Simulation summary

- MnCo2Al4 [R-3m]: r2SCAN largest atomic moment 3.17 μB, magnetisation 0.00 T, size of the spin polarisation at Fermi level 0.00 %, lead of parallel spins over the best other order -15 meV per magnetic atom
- K3Cu8Co2S8 [I4/mmm]: r2SCAN (remark: the magnetic order is undecided) largest atomic moment 2.22 μB, magnetisation 0.16 T, size of the spin polarisation at Fermi level 21 %, lead of parallel spins over the best other order 0.6 meV per magnetic atom
- Cr5B [Pmmm]: r2SCAN largest atomic moment 2.48 μB, magnetisation 0.09 T, size of the spin polarisation at Fermi level 21 %
- Hf2Mn2CoGa [C2/m]: r2SCAN largest atomic moment 3.03 μB, magnetisation 0.00 T, size of the spin polarisation at Fermi level 0.00 %, lead of parallel spins over the best other order -9 meV per magnetic atom